When the Ar interstitial in Zr3SiO8 [#121] is calculated with r2SCAN meta-GGA, the change in the cell's net magnetic moment due to a single argon interstitial is 0.00 μ_B.